We ran DFT-PBE on CuAl2-type Zr₂Ni and found that its density is 7.243 g/cm³, its mean distance to the nearest neighbour is 2.714 Å, its lattice constant a is 6.503 Å, its lattice constant c is 5.230 Å and its mean distance from the Ni site to its 10 nearest neighbours is 2.733 Å. When it is measured, the density is 7.234 g/cm³ (single crystal, 293 K) and a = 6.477, c = 5.241 Å.
We ran DFT-PBEsol on zinc-blende HgSe (space group F-43m, No. 216) (+1.5% biaxial strain in the (001) plane) and found that its density is 7.949 g/cm³, its mean distance to the nearest neighbour is 2.668 Å, its shortest distance from Se to its first shell of neighbours is 2.668 Å, its longest distance from Se to its first shell of neighbours is 2.668 Å and its strain normal to the (001) plane is -2.317 %. As measured, unstrained HgSe (sphalerite, F-43m) has a density of 8.25 g/cm³.
When CdGeTi₂O₆ (space group R3, No. 146) is calculated with DFT-PBE, the density is 4.986 g/cm³, the mean distance to the nearest neighbour is 1.967 Å, the lattice constant a is 5.171 Å, the lattice constant c is 16.26 Å and the mean distance from the Cd site to its 6 nearest neighbours is 2.422 Å.
We ran DFT-PBE on Ag2GaSn (space group P-6m2) and found that its density is 8.201 g/cm³, its mean distance to the nearest neighbour is 2.853 Å, its lattice constant a is 3.226 Å, its lattice constant c is 9.080 Å and its mean distance from the Ga site to its 12 nearest neighbours is 2.996 Å.
We ran DFT-PBE on cubic BaZrO₃ (space group Pm-3m, No. 221) (started as R3m) and found that its density is 6.042 g/cm³, its mean distance to the nearest neighbour is 2.293 Å, its lattice constant a is 4.236 Å and its shortest distance from Zr to another atom is 2.118 Å. Experiment gives it a density of 6.26 g/cm³ (cubic, theoretical (X-ray) density) and a = 4.18 Å (perovskite).
When ordered PdGe₀.₂₅Si₀.₇₅ (space group Pm, No. 6) is calculated with DFT-PBEsol, the density is 8.135 g/cm³, the mean distance to the nearest neighbour is 2.444 Å, the lattice constant a is 5.621 Å, the lattice constant b is 3.446 Å, the lattice constant c is 6.139 Å and the β of the conventional cell is 90.06 °.
When C₃Si₅ (space group Pm, No. 6) is calculated with DFT-PBE, the density is 2.853 g/cm³, the mean distance to the nearest neighbour is 1.843 Å, the lattice constant a is 5.761 Å, the lattice constant b is 3.177 Å, the lattice constant c is 5.920 Å and the β of the conventional cell is 108.6 °.
We ran DFT-PBEsol on NaIn₃ (space group Pm-3m, No. 221) and found that its density is 6.168 g/cm³, its mean distance to the nearest neighbour is 3.270 Å, its lattice constant a is 4.625 Å and its mean distance from the In site to its 12 nearest neighbours is 3.270 Å.